Calculated properties

When the (21-31) facet of tantalum monosulfide (#187) is calculated with r²SCAN, the specific surface energy is 0.72 J m⁻². We ran r2SCAN+rVV10 on Cs6CdCl8 (#225) and found that its bulk elastic modulus is 16 GPa.